Computed values

## Cd2ZnSe3 (space group No. 44)
r²SCAN+rVV10 results
density: 5.55 g/cm³
energy above competing phases: 7 meV/atom
cohesive energy: 2.82 eV/atom

## Mo2PtAs (space group No. 12)
r2SCAN results
density: 12.42 g/cm³
energy above competing phases: 264 meV/atom
cohesive energy: 5.03 eV/atom
states at Fermi level: 0.64 per eV per atom

## Na3InO3 (space group P21/c)
r2SCAN results
density: 3.68 g/cm³
energy above competing phases: 53 meV/atom
cohesive energy: 3.62 eV/atom

## SmBi2O4Br (space group No. 123)
HSEsol results
density: 8.62 g/cm³

## Sr3Zn4Ge4 (space group No. 71)
r2SCAN results
density: 5.50 g/cm³
energy above competing phases: 7 meV/atom
cohesive energy: 2.96 eV/atom
states at Fermi level: 0.26 per eV per atom

## NbOBr2Cl (space group C2)
r²SCAN+rVV10 results
density: 4.01 g/cm³
energy above competing phases: -1 meV/atom
cohesive energy: 4.48 eV/atom

## BiIn3Te2 (space group No. 139)
r2SCAN results
density: 7.36 g/cm³
energy above competing phases: 75 meV/atom
cohesive energy: 2.61 eV/atom
states at Fermi level: 0.34 per eV per atom

## La3Ni3Si (space group C2/m)
r2SCAN results
density: 6.70 g/cm³
energy above competing phases: 44 meV/atom
cohesive energy: 4.79 eV/atom
states at Fermi level: 0.79 per eV per atom